compound & symmetry & case & theory & remark & electron affinity [eV] \\
\hline
Na2O2 & P-62m & (10-11) surface, ending in half a plane of Na over Na and O, from the bulk band edges & r2SCAN & - & 0.41 \\
TiCu4S4 & I-42m & (102)-oriented surface, TiCu4S4 termination above TiCu4S4, from the bulk band edges & HSE06 & - & 3.31 \\
InAgSeS & Cc & (110)-oriented surface, Ag termination above Se, from the bulk band edges & HSE06 & - & 4.88 \\
Ba(NO3)Cl & Pnma & (100) surface, ending in O over half a plane of N, 2 O, Cl and Ba, from the bulk band edges & r2SCAN & - & 4.68 \\
C10H14N2O8P2Zn2 & P21/c & (10-2) surface, ending in H over O, PO (out of CPO), Zn (out of ZnH) and 2 O, from the bulk band edges & r2SCAN+rVV10 & - & 4.48 \\
NiTiO3 & R3c & (11-20) surface, ending in O over O and O, from the bulk band edges & HSE06 & - & 3.79 \\
Ba5Sb3F & I4/mcm & (112) surface, ending in half a plane of Ba2F2 over Ba, from the bulk band edges & HSE06 & - & 1.26 \\
half-Heusler RhHfSb & - & (111)-oriented surface, Sb termination above Rh, from the bulk band edges & HSE06 & - & 3.44 \\
CdRb4Br6 & R-3c & (11-20)-oriented surface, 2 Rb termination above 2 Br, from the bulk band edges & r2SCAN+rVV10 & - & 2.03 \\
CaSr3Ge2 & Ibam & (010)-oriented surface, Sr termination above Ge, from the bulk band edges & HSE06 & - & 1.69 \\
Be3ZnO4 & I-42m & (110)-oriented surface, ZnBeO2 termination above O, from the bulk band edges & r2SCAN & - & 1.06 \\
Al3GaAs4 & P-43m & (110)-oriented surface, GaAlAs2 termination above Al2As2, from the bulk band edges & r2SCAN & - & 4.02 \\
Zn4P6N12Se & I-43m & (110)-oriented surface, half a plane of P termination above 2 N, from the bulk band edges & HSE06 & - & 2.01 \\
Ho2ZnS2O14Te2 & P-1 & (010)-oriented surface, O termination above O and OTe, from the bulk band edges & HSE06 & 4f levels left out & 2.62 \\
AgCa5O6 & C2/m & (131)-oriented surface, AgCa5O6 termination above AgCa5O6, from the bulk band edges & r2SCAN & - & 3.34 \\
LiScS2 & R-3m & (10-14) surface, ending in LiScS2 over LiScS2, from the bulk band edges & r2SCAN & - & 3.80 \\
CaTa4O11 & P6322 & (11-20) surface, ending in 2 O over half a plane of O, 2 Ta, 2 O, Ta and 2 O, from the bulk band edges & r2SCAN & - & 4.05 \\
Cu2Sr3O5 & Immm & (112)-oriented surface, Cu termination above O, from the bulk band edges & r2SCAN & - & 3.83 \\
HfSr6O8 & Fm-3m & (210)-oriented surface, O termination above Sr2HfO2, from the bulk band edges & r2SCAN & - & 0.77 \\
Na2O2·8H2O & C2/c & (100)-oriented surface, H termination above O, from the bulk band edges & r2SCAN+rVV10 & - & 0.36 \\
half-Heusler IrTiSb & - & (100)-oriented surface, TiSb termination above Ir, from the bulk band edges & r2SCAN & - & 3.25 \\
CaFe2Ti2P6O24 & R3 & (01-12)-oriented surface, CaO (out of CaO3) termination above O, from the bulk band edges & r2SCAN & - & 6.63 \\
BaCrP2O7 & P-1 & (011) surface, ending in O over O and Ba, from the bulk band edges & r2SCAN+U & - & 1.66 \\
vlodavetsite (Ca2Al(SO4)2ClF2·4H2O) & - & (100)-oriented surface, O termination above O2H2, from the bulk band edges & r2SCAN & - & 1.60 \\